First-principles data

TaNiGa in No. 157
functional: r2SCAN
density of states within about 0.4 eV of the Fermi level: 0.513 states/eV per atom

MgCoB in P4/nmm, neutral Co-on-B antisite, 24-atom cell
functional: r²SCAN+rVV10
density of states within about 0.4 eV of the Fermi level: 0.421 states/eV per atom
spin polarisation near the Fermi level: -34.98 %
net spin moment of the cell: 3.24 μB
largest spin moment on one atom: 1.829 μB

BaZn2 in Imma
functional: r²SCAN+SOC
density of states within about 0.4 eV of the Fermi level: 0.630 states/eV per atom

La2Au4Ga3Sb in P-4m2, neutral Ga interstitial, 30-atom cell
functional: r²SCAN+SOC
density of states within about 0.4 eV of the Fermi level: 0.426 states/eV per atom

Ba$_2$TiTaO$_6$ in No. 225
functional: rev-vdW-DF2
remark: doubtful
density of states within about 0.4 eV of the Fermi level: 0.229 states/eV per atom

Rh$_5$GaS$_8$ in No. 119, neutral rhodium monovacancy ($\mathrm{V_{Rh}}$) (4-fold site), 28-atom host supercell
functional: HSE06
remark: doubtful: the run may have ended in a false, metastable or unconverged electronic or spin state
density of states within about 0.4 eV of the Fermi level: 0.236 states/eV per atom

YMn₂Al₅ in #139
functional: HSE06
density of states within about 0.4 eV of the Fermi level: 0.308 states/eV per atom
spin polarisation near the Fermi level: -30.72 %
largest spin moment on one atom: 3.747 μB

Ni$_2$AuIn in No. 123, neutral nickel monovacancy ($\mathrm{V_{Ni}}$), 32-atom host supercell
functional: PBEsol
remark: doubtful: the average over energy may be far from the value at the Fermi level itself, and can even change the other way
density of states within about 0.4 eV of the Fermi level: 0.577 states/eV per atom

TiRuIr2O8 in Imm2
functional: WC
density of states within about 0.4 eV of the Fermi level: 0.488 states/eV per atom

CrAl$_3$ in No. 139, tungsten substitutional on chromium ($\mathrm{W_{Cr}}$), 1/8 substitution
functional: LDA
density of states within about 0.4 eV of the Fermi level: 0.463 states/eV per atom
spin polarisation near the Fermi level: 1.67 %
net spin moment of the cell: 0.832 μB
largest spin moment on one atom: 1.841 μB

Al3N2As in P3m1, neutral As vacancy (site 2 of 2), 48-atom cell
functional: LDA
density of states within about 0.4 eV of the Fermi level: 0.112 states/eV per atom

Ti$_3$AgCu$_4$ in No. 25, neutral silver monovacancy ($\mathrm{V_{Ag}}$), 32-atom host supercell
functional: N12
density of states within about 0.4 eV of the Fermi level: 0.935 states/eV per atom

Mg2YSnN in P4/mmm, neutral Sn vacancy, 30-atom cell
functional: PBEsol
density of states within about 0.4 eV of the Fermi level: 0.203 states/eV per atom

Au$_4$Sn in No. 87
functional: SOGGA
density of states within about 0.4 eV of the Fermi level: 0.296 states/eV per atom

L12 TiIr$_3$, hafnium substitutional on titanium ($\mathrm{Hf_{Ti}}$), 1/8 substitution
functional: MVS
density of states within about 0.4 eV of the Fermi level: 0.597 states/eV per atom

tungsten digermanide in No. 139, arsenic substitutional on germanium ($\mathrm{As_{Ge}}$), 1/18 substitution
functional: r²SCAN-L
density of states within about 0.4 eV of the Fermi level: 0.263 states/eV per atom

Ta$_4$TiC$_5$ in No. 166, hafnium substitutional on tantalum ($\mathrm{Hf_{Ta}}$) (site 2 of 2), 1/16 substitution
functional: N12
density of states within about 0.4 eV of the Fermi level: 0.312 states/eV per atom

LiCdTi$_2$Al$_2$Ga$_2$ in No. 42
functional: HISS
density of states within about 0.4 eV of the Fermi level: 0.284 states/eV per atom
energy of mixing from CdTiAlGa and LiTiAlGa in the Pmm2 structure: 11.32 meV/atom

CaCuAs in No. 187, neutral oxygen interstitial ($\mathrm{O_{i}}$), 24-atom host supercell
functional: HSE06
density of states within about 0.4 eV of the Fermi level: 0.182 states/eV per atom

Ba$_2$Au$_4$ZnGe$_3$ in No. 115, neutral zinc-on-gold antisite ($\mathrm{Zn_{Au}}$) (site 2 of 3), 30-atom host supercell
functional: BEEF-vdW
density of states within about 0.4 eV of the Fermi level: 0.431 states/eV per atom

Au$_2$Cu$_2$Sn in No. 127
functional: AM05
density of states within about 0.4 eV of the Fermi level: 0.269 states/eV per atom

Sc$_4$AsS$_4$ in No. 87
functional: r2SCAN
density of states within about 0.4 eV of the Fermi level: 0.298 states/eV per atom

PtNi$_4$ in No. 87, neutral platinum monovacancy ($\mathrm{V_{Pt}}$), 30-atom host supercell
functional: HSE12
remark: doubtful: the cells may be in different spin or electronic states, so their differences needn't come from the stated change
density of states within about 0.4 eV of the Fermi level: 0.241 states/eV per atom
spin polarisation near the Fermi level: -19.95 %
net spin moment of the cell: 23.34 μB
largest spin moment on one atom: 1.010 μB

Ir$_3$RhIn$_4$ in No. 139
functional: PBEsol
density of states within about 0.4 eV of the Fermi level: 0.478 states/eV per atom